Computed values

We ran r2SCAN meta-GGA on MnCu3Sb2 in P4mm, #99 (remark: the magnetic order is undecided) and found that its net magnetic moment μ is 0.70 μ_B/atom. When ScAlB4 in P6/mmm, #191 is calculated with r2SCAN meta-GGA, the net magnetic moment μ is 0.00 μ_B/atom. When Ca2BiBr in I4_1/amd, #141 is calculated with r2SCAN+rVV10, the net magnetic moment μ is 0.00 μ_B/atom. When Ti11OsO24 in C222, #21 is calculated with r2SCAN+U, the net magnetic moment μ is 0.00 μ_B/atom. When Sc4NbC4I in R-3m, #166 is calculated with r2SCAN meta-GGA, the net magnetic moment μ is 0.00 μ_B/atom. When K2As3 in Fddd, #70 is calculated with r2SCAN meta-GGA, the net magnetic moment μ is 0.00 μ_B/atom. We ran r2SCAN meta-GGA on Ir5Si4 in P4/m, #83 and found that its net magnetic moment μ is 0.00 μ_B/atom. We ran r2SCAN meta-GGA on Ba3CrO5 in I4/mcm, #140 and found that its net magnetic moment μ is 0.00 μ_B/atom. We ran r2SCAN meta-GGA on Ti3Pd2AuBN2 in P-3m1, #164 and found that its net magnetic moment μ is 0.00 μ_B/atom. When PdGaSn in F-43m is calculated with DFT (PBEsol), the net magnetic moment μ is 0.00 μ_B/atom. We ran r2SCAN meta-GGA on MgSn3 in P3m1, #156 and found that its net magnetic moment μ is 0.00 μ_B/atom. We ran HSEsol on Ag2AlBO4 in I-4 and found that its net magnetic moment μ is 0.00 μ_B/atom. When La2Cu3O6 in Cmmm is calculated with DFT (PBEsol), the net magnetic moment μ is 0.00 μ_B/atom. We ran r2SCAN meta-GGA on Na7AgSi4O12 in P1, #1 and found that its net magnetic moment μ is 0.00 μ_B/atom. When CsRb3MgI6 in R-3c, #167 is calculated with r2SCAN+rVV10, the net magnetic moment μ is 0.00 μ_B/atom. We ran r2SCAN+rVV10 on Pb3Ti2O7 in Cmc2_1, #36 and found that its net magnetic moment μ is 0.00 μ_B/atom. We ran HSEsol on KBaScMoO6 in F-43m, #216 and found that its net magnetic moment μ is 0.00 μ_B/atom. We ran r2SCAN meta-GGA on V4Ir in I4/m, #87 and found that its net magnetic moment μ is 0.00 μ_B/atom. We ran r2SCAN meta-GGA on ZnBeSnSiN4 in Pc, #7 and found that its net magnetic moment μ is 0.00 μ_B/atom. We ran r2SCAN+U on WMoO6 in P2_1, #4 and found that its net magnetic moment μ is 0.00 μ_B/atom. We ran r2SCAN meta-GGA on Ta5NbIr4Pt2Al4Sb2 in C2, #5 and found that its net magnetic moment μ is 0.00 μ_B/atom. We ran DFT (PBEsol) on BaLa9Al2N8 in P4mm, #99 and found that its net magnetic moment μ is 0.00 μ_B/atom. When CaAu4ZnIn in I-4m2, #119 is calculated with r2SCAN meta-GGA, the net magnetic moment μ is 0.00 μ_B/atom. When Ba2Ag2Te3 in C2/m is calculated with r2SCAN meta-GGA, the net magnetic moment μ is 0.00 μ_B/atom.